Calculations on a neutral native As interstitial (As_i) in CoPd5As [P4/mmm, tetragonal] (28-atom cell, from the pure elements) with r2SCAN meta-GGA yield an E_f of 0.7 eV.

Calculations on the (11-20) surface of Al4AsSb3 [P3m1] (6.4 Å film) with MACE-MPA-0 (machine-learned potential) yield a surface energy γ of 0.4 J/m^2.

Calculations on PdAuSb2(10-10) [P-3m1, trigonal] (7.4 Å film) with r2SCAN meta-GGA yield a surface energy γ of 0.5 J/m^2.

Calculations on the (100) surface of SrMgZn2F8 [Cmmm] (10.1 Å film) with rVV10 yield an ionization potential of 8.4 eV.

Calculations on Re substituting for W in scheelite-type BaWO4 [I41/a] (1 in 4) with DFT (PBEsol) yield a calculated max. energy gap near E_F of 3.201 eV and a calculated ε(lowest unoccupied) − ε(highest occupied) of 0.328 eV.

With DFT (PBEsol), we obtain for Pd on the Au site (PdAu) (next to 2 Au and 8 Cu) in Au5Cu4Al [P4/mmm, tetragonal] (1 in 20) a density of states N(E) averaged over approximately E_F ± 0.4 eV of 0.297 states/eV per atom.

Calculations on Hg on the In site (HgIn) in InCuFe2Se4 [I-42m, tetragonal] (1 in 4) with PBEsol+DMFT yield a largest persistent d-electron local moment in the paramagnet of 3.846 μB and a largest instantaneous d-shell moment m_inst of 3.883 μB.

With HSE06 hybrid DFT, we obtain for scheelite-type EuMoO4(001) (8.6 Å film) an ionization potential of 4.5 eV.

With r2SCAN meta-GGA, we obtain for YSc3Cu4 [P4/mmm, tetragonal] an a of 4.658 Å and a unit-cell parameter c of 6.603 Å.

Calculations on Cu2HgSiS2Se2 [Fmm2, orthorhombic] with PBEsol+D3(BJ) yield a calculated direct gap E_g,dir of 0.276 eV.

Calculations on the (001) surface of GaO [P41212] (13.5 Å film) with r2SCAN+SOC yield a surface energy γ of 1.8 J/m^2.

With r2SCAN meta-GGA, we obtain for Pd6NiSn [P4/mmm, tetragonal] (remark: doubtful: the average over energy may be far from the value at the Fermi level itself, and can even change the other way) a density of states N(E) averaged over approximately E_F ± 0.4 eV of 1.310 states/eV per atom.